Computed values

HSE06 hybrid DFT gives Cd substituting for Al (site 2 of 3) in Al3B2P5 (R3m) (1 in 9) (remark: doubtful: it includes the strain energy of another functional's geometry) a substitution energy of 2.49 eV.

SevenNet-l3i5 (machine-learned potential) gives the Ge_Ga defect in defect stannite Ga2ZnSe4 (I-42m, #121) (on 1 of 10 sublattice sites) a substitution energy of 1.02 eV.